Q: What does phonons alone in PBEsol, with the spins held in order, at 300 K give for cubic Laves phase LuCo2 (space group Fd-3m)?
A: The phonon-limited mean free path of electrons at 300 K is 9.4 nm and the phonon-limited resistivity at 300 K is 26.97 μΩ cm.

Task: estimate the DFT (r2SCAN) result for MgSbO3 (space group No. 146).
Answer: density 5.49 g/cm³, energy above competing phases 162 meV/atom and cohesive energy 4.54 eV/atom

Q: What does DFT-PBEsol give for Ti2CrB2 (space group No. 127)?
A: The density is 5.40 g/cm³, the energy above competing phases is 26 meV/atom and the states at Fermi level is 0.57 per eV per atom.

Q: What does DFT (r2SCAN) give for SrZrSi2O7 (space group No. 14)?
A: The bulk modulus is 108 GPa.

Task: estimate the DFT (r2SCAN) result for LiTaO2 (space group No. 194).
Answer: volume 9.5 Å³/atom

Task: estimate the hybrid DFT (HSE06) result for GdScO3 (gadolinium scandate) (space group No. 62).
Answer: theoretical band gap 6.19 eV

Q: What does HSE06+D3 give for ZrGeO3 (space group R-3)?
A: The net moment is 0.00 μB/atom.

Task: estimate the DFT (r2SCAN) result for TlNb4O5F (space group No. 123).
Answer: volume 13.4 Å³/atom

Q: What does PBEsol, with the gap widened to HSE06's give for BeSiP2 (space group I-42d)?
A: The electronic permittivity with the gap widened to HSE06's is 8.4 and the static permittivity with the gap widened to HSE06's is 9.6.

Q: What does DFT (r2SCAN) give for GaGeO2 (space group No. 166)?
A: The energy of formation is -1.46 eV/atom.

Q: What does DFT (r2SCAN) give for ordered Hf0.5Zr0.5Ir (space group No. 6) (non-spin-polarized)?
A: The energy of formation is -0.97 eV/atom.

Q: What does r²SCAN+rVV10 give for BiScTeO6 (space group No. 163)?
A: The bulk modulus is 142 GPa.